Simulation summary

Within DFT (r2SCAN), the 197Au Mössbauer spectrum of ScPt2Au [I-4m2] is found to have a nuclear quadrupole splitting of Au of 1.50 mm/s, an electric field gradient V_zz at Au of 14.2 ×10²¹ V/m² and an Au-site field-gradient asymmetry parameter of 0.00.
The 197Au Mössbauer spectrum of SrAu2Zn6 [P4/mmm] was studied in DFT (r2SCAN), where its nuclear quadrupole splitting of Au equals -1.63 mm/s, its electric field gradient V_zz at Au equals -15.4 ×10²¹ V/m² and its Au-site field-gradient asymmetry parameter equals 0.00.
The 193Ir Mössbauer spectrum of Y2Ir2In [Immm] was studied in DFT (r2SCAN), where its nuclear quadrupole splitting of Ir equals -3.95 mm/s, its electric field gradient V_zz at Ir equals -23.1 ×10²¹ V/m² and its Ir-site field-gradient asymmetry parameter equals 0.83.
The 197Au Mössbauer spectrum of Rh2AuBe3 [P4/mmm] was studied in DFT (r2SCAN), where its nuclear quadrupole splitting of Au equals -2.26 mm/s, its electric field gradient V_zz at Au equals -21.3 ×10²¹ V/m² and its Au-site field-gradient asymmetry parameter equals 0.00.
Within DFT (r2SCAN), the 197Au Mössbauer spectrum of ordered Sr0.5Ca0.5AuP [P-3m1] is found to have a nuclear quadrupole splitting of Au of 5.70 mm/s, an electric field gradient V_zz at Au of 53.7 ×10²¹ V/m² and an Au-site field-gradient asymmetry parameter of 0.00.
Within DFT (r2SCAN), the 193Ir Mössbauer spectrum of HfIr4Sn6 [I-42m] is found to have a nuclear quadrupole splitting of Ir of -0.85 mm/s, an electric field gradient V_zz at Ir of -5.46 ×10²¹ V/m² and an Ir-site field-gradient asymmetry parameter of 0.19.
The 197Au Mössbauer spectrum of LaNiAuAl2 [P4/nmm] was studied in DFT (r2SCAN), where its nuclear quadrupole splitting of Au equals 0.55 mm/s, its electric field gradient V_zz at Au equals 5.21 ×10²¹ V/m² and its Au-site field-gradient asymmetry parameter equals 0.00.
Within r2SCAN+rVV10, the 193Ir Mössbauer spectrum of ordered La3IrTe0.5Se1.5 [C2/m] is found to have a nuclear quadrupole splitting of Ir of 3.28 mm/s, an electric field gradient V_zz at Ir of 19.7 ×10²¹ V/m² and an Ir-site field-gradient asymmetry parameter of 0.71.
Within DFT (r2SCAN), the 197Au Mössbauer spectrum of AuScS2 [R3m] is found to have a nuclear quadrupole splitting of Au of -2.37 mm/s, an electric field gradient V_zz at Au of -22.4 ×10²¹ V/m² and an Au-site field-gradient asymmetry parameter of 0.00.
Within DFT (r2SCAN), the 197Au Mössbauer spectrum of YAu2Ge [Cmcm] is found to have a nuclear quadrupole splitting of Au of 1.26 mm/s, an electric field gradient V_zz at Au of 10.5 ×10²¹ V/m² and an Au-site field-gradient asymmetry parameter of 0.92.
Within DFT (r2SCAN), the 197Au Mössbauer spectrum of TiAuSn [P63mc] is found to have a nuclear quadrupole splitting of Au of 0.64 mm/s, an electric field gradient V_zz at Au of 6.01 ×10²¹ V/m² and an Au-site field-gradient asymmetry parameter of 0.25.
Within DFT (r2SCAN), the 193Ir Mössbauer spectrum of Y2RuIrAl [Imm2] is found to have a nuclear quadrupole splitting of Ir of -6.56 mm/s, an electric field gradient V_zz at Ir of -41.2 ×10²¹ V/m² and an Ir-site field-gradient asymmetry parameter of 0.45.
The 193Ir Mössbauer spectrum of LaIr2Zn4 [P42/mnm] was studied in DFT (r2SCAN), where its nuclear quadrupole splitting of Ir equals -4.64 mm/s, its electric field gradient V_zz at Ir equals -27.0 ×10²¹ V/m² and its Ir-site field-gradient asymmetry parameter equals 0.86.
Within r2SCAN+rVV10, the 197Au Mössbauer spectrum of FrAuPuSe3 [Cmcm] is found to have a nuclear quadrupole splitting of Au of -1.23 mm/s, an electric field gradient V_zz at Au of -11.5 ×10²¹ V/m² and an Au-site field-gradient asymmetry parameter of 0.12.
The 197Au Mössbauer spectrum of Sr2Pt3AuGa4 [P-4m2] was studied in DFT (r2SCAN), where its nuclear quadrupole splitting of Au equals 2.11 mm/s, its electric field gradient V_zz at Au equals 19.9 ×10²¹ V/m² and its Au-site field-gradient asymmetry parameter equals 0.00.
The 197Au Mössbauer spectrum of YbMgAu [Pnma] was studied in DFT (r2SCAN), where its nuclear quadrupole splitting of Au equals 1.74 mm/s, its electric field gradient V_zz at Au equals 14.5 ×10²¹ V/m² and its Au-site field-gradient asymmetry parameter equals 0.90.